DFT results

Al2O3 on In-terminated InP(001), O atom (bonded to 2 Al at 1.76 Å and 1 In at 2.15 Å; 4.3 Å from the defect's centre; 1.3 Å into the amorphous Al2O3 from the interface) at an In dangling bond (backed by two P and one O) (charge 0; spin moment 1 μB; 0.4 Å into the InP from the interface) in a stack by PBEsol ΔSCF on HSE06 geometries (remark: atoms' shifts narrowly missed their lab check; one small model of the interface) → initial-state part of the O 1s shift (relative to the same atom without the defect) 0.07 eV, final-state (screening) part of the O 1s shift (relative to the same atom without the defect) -0.04 eV
glassy Hf2Si2O5N2, reaction Hf-O + HBr → Hf-Br + H-O of one molecule with one Hf-O bond, at one 2.24 Å bond picked for a low product, with the attacked Hf bonded to 6 O, and the leaving O to 1 Si and 2 Hf at angles of 98° and 142° to the bond, in the product by r2SCAN+rVV10 (remark: a learned potential made the glass; other bonds change too; the molecule splits at another bond first) → Bader charge of the attacked Hf 2.58 e, Bader charge of the leaving O -1.50 e, Bader charge of the molecule's Br -0.62 e, Bader charge of the transferred H 0.65 e
Hacac on Ir(100), Hacac: acetylacetone (enol) by rev-vdW-DF2 (remark: this method missed its lab check) → adsorption energy (negative if bound) -2.25 eV, formation energy (against CH4(g), H2O(g) and H2(g)) 3.05 eV
WCl5 on the chlorinated (-111) surface of monoclinic HfO2, carrying 2.3 terminal and 6.9 bridging Cl per nm², adsorbed as the whole molecule, 0.76 per square nanometre by RPBE-D3//r2SCAN+rVV10 (remark: not checked against measurements) → adsorption energy (negative if bound) -0.52 eV